DFT results

Crystal	Symmetry	Case	Method	Calculated energy gap [eV]
KVBr6	F-43m	-	PBEsol	0.16
Cd5 Mg1 Te7 Zn1	Cm	at 3 GPa	PBEsol+D3(BJ)	1.15
Au1 Cs3 I2	I4/mmm	-	HSE06	3.41
N1 Ti1 V1	P4/mmm	on the lattice of TiTaN	PBEsol+DMFT	0.00